Computed values

According to r2SCAN, an O atom (bonded to 2 Ga and 1 Zn; 3.13 Å from the defect) at an O vacancy (charge +2; the missing O was bonded to 1 In, 1 Ga and 1 Zn; nearest metals In at 2.3 Å, Zn at 2.4 Å, Ga at 2.7 Å, Zn at 2.9 Å and Zn at 3.5 Å) in low-density a-InGaZnO$_4$ (ρ = 4.75 g/cm³) (remark: not checked against measurements; a learned potential made the glass; includes a lasting rearrangement of the glass; without the cell's charged background, about 0.2 eV higher per unit of positive charge; with the core hole its sign may differ) has an initial-state contribution to the O 1s binding energy shift from the average over O atoms in the defect-free film of -0.32 eV and an initial-state ΔBE(O 1s) vs. the same atom without the defect of 0.26 eV.
According to r2SCAN, an O atom (of a hydroxyl; neighbours Zn at 1.97 Å (which has 5 O), In at 2.10 Å (6 O); H at 1.011 Å; 1.01 Å from the defect) at interstitial H (charge +1; as a hydroxyl; nearest metals Zn at 2.3 Å, In at 2.5 Å, Zn at 2.7 Å, Zn at 2.7 Å and Zn at 2.8 Å) in In-Zn-O in the amorphous phase (In:Zn at. ratio 1:3) (remark: not checked against measurements; a learned potential made the glass; includes a lasting rearrangement of the glass; without the cell's charged background, about 0.2 eV higher per unit of positive charge; with the core hole its sign may differ) has an initial-state contribution to the O 1s binding energy shift from the average over O atoms in the defect-free film of 0.16 eV and an initial-state ΔBE(O 1s) vs. the same atom without the defect of 0.41 eV.